r2SCAN+rVV10 gives ordered Mg0.25Zn0.75S in P-43m an energy of formation of -1.13 eV/atom.
r2SCAN+rVV10 gives Au3NbTe4 in P-43m an energy of formation of -0.24 eV/atom.
r2SCAN+rVV10 predicts that GeSb2Te5 in C2/m has an energy of formation of 0.00 eV/atom.
r2SCAN gives BeIn2O4 in Pnma an energy of formation of -2.14 eV/atom.